Simulation summary

PET-OMat-S+D3(BJ) (machine-learned potential) gives a neutral Zn interstitial in MgZnSe2 (P3m1) (36-atom cell, from the pure elements) an energy of formation of 1.95 eV.
GGA-PBEsol gives a neutral Cs vacancy defect (Vac(Cs)) in Cs2ScAgCl6 (Fm-3m, no. 225) (30-atom cell, from the pure elements) an energy of formation of 4.99 eV.
MACE-MPA-0 (machine-learned potential) predicts that a neutral Ca vacancy defect (Vac(Ca)) in CaSO4 (Pmn21, no. 31) (24-atom cell, from the pure elements) has an energy of formation of 10.18 eV.
MACE-MPA-0 (machine-learned potential) gives a neutral Si vacancy defect (Vac(Si)) (site 14 of 15) in GeSi15 (Cm, no. 8) (48-atom cell, Si-rich) an energy of formation of 1.80 eV.
GGA-PBEsol predicts that a neutral Pb vacancy (next to 6 S) in Pb4S2SeTe (R3m) (32-atom cell, from the pure elements) (remark: doubtful: it includes the strain energy of another functional's geometry) has an energy of formation of 2.39 eV.
SevenNet-0 (machine-learned potential) predicts that neutral antisite Ga on the As sublattice (Ga(As)) in Ga2Al3P3As2 (Imm2, no. 44) (30-atom cell, from the pure elements) has an energy of formation of 1.78 eV.
PET-MAD-S 1.6+D3(BJ) (machine-learned potential) gives a neutral Se vacancy defect (Vac(Se)) (site 1 of 7) in InGa7Se7S (P3m1, no. 156) (48-atom cell, from the pure elements) an energy of formation of 3.39 eV.
WC gives a neutral Mg vacancy defect (Vac(Mg)) (6-fold site) in C14 CaMg2 (36-atom cell, Mg-rich) (remark: doubtful: it includes the strain energy of another functional's geometry) an energy of formation of 1.21 eV.
GGA-PBEsol gives a neutral Al vacancy defect (Vac(Al)) (4-fold site) in La3Al3N2O6 (Cm, no. 8) (28-atom cell, from the pure elements) an energy of formation of 8.48 eV.
PET-OMat-S (machine-learned potential) gives a neutral Ga vacancy defect (Vac(Ga)) (site 1 of 5) in Ga5AlAs6 (Pm, no. 6) (24-atom cell, from the pure elements) an energy of formation of 3.04 eV.
revPBE predicts that neutral antisite In on the Sc sublattice (In(Sc)) in ScCu2InO4 (P-3m1, no. 164) (32-atom cell, from the pure elements) (remark: doubtful: it includes the strain energy of another functional's geometry) has an energy of formation of 5.75 eV.
optB88-vdW predicts that a neutral Sn-on-Hg antisite in HgSnNP (P3m1) (36-atom cell, from the pure elements) (remark: doubtful: it includes the strain energy of another functional's geometry) has an energy of formation of -0.88 eV.
SevenNet-l3i5+D3(BJ) (machine-learned potential) predicts that a neutral Ce vacancy (4-fold site) in CeOS (P3m1) (36-atom cell, from the pure elements) has an energy of formation of 8.10 eV.
GGA-PBE gives a neutral Ti vacancy defect (Vac(Ti)) in Ti2Mo2CN (I-4m2, no. 119) (30-atom cell, from the pure elements) an energy of formation of 3.24 eV.
GGA-PBEsol predicts that a neutral Ni interstitial (Ni(i)) in Mg3Ni20B6 (Fm-3m, no. 225) (29-atom cell, from the pure elements) has an energy of formation of 2.20 eV.
GGA-PBE gives a neutral Se vacancy defect (Va(Se)) (next to 3 V) in VTaSe4 (P-6m2, no. 187) (24-atom cell, from the pure elements) (remark: doubtful: it includes the strain energy of another functional's geometry) an energy of formation of 1.83 eV.
PET-OMat-S (machine-learned potential) predicts that a neutral N vacancy (site 3 of 8) in SnGeSi4N8 (Pm) (28-atom cell, from the pure elements) has an energy of formation of 2.53 eV.
LDA gives a neutral Ti interstitial (Ti(i)) in HfNbTi2O8 (P1, no. 1) (36-atom cell, from the pure elements) (remark: doubtful: it includes the strain energy of another functional's geometry) an energy of formation of -0.19 eV.
r²SCAN predicts that a neutral Zr vacancy defect (Vac(Zr)) in Zr4Co7Si6 (Im-3m, no. 229) (34-atom cell, from the pure elements) has an energy of formation of 4.11 eV.
SevenNet-0+D3(BJ) (machine-learned potential) gives a neutral Ge vacancy in GeSiO4 (P21/c) (36-atom cell, from the pure elements) an energy of formation of 12.02 eV.
LDA predicts that a neutral Cd vacancy defect (Vac(Cd)) in zinc-blende CdO (32-atom cell, O-rich) (remark: doubtful: it includes the strain energy of another functional's geometry) has an energy of formation of 3.25 eV.
GGA-PBEsol gives a neutral Al-on-Ti antisite in TiCo2Al (P4/mmm) (32-atom cell, from the pure elements) an energy of formation of -0.53 eV.
LDA gives a neutral N vacancy defect (Vac(N)) (next to 2 Hf and 3 Mo) in HfMoN2 (P-6m2, no. 187) (32-atom cell, from the pure elements) (remark: doubtful: it includes the strain energy of another functional's geometry) an energy of formation of 2.44 eV.
MACE-MPA-0 (machine-learned potential) predicts that a neutral Ga vacancy in CuAu-ordered AlGaAs2 (P-4m2) (32-atom cell, from the pure elements) has an energy of formation of 2.78 eV.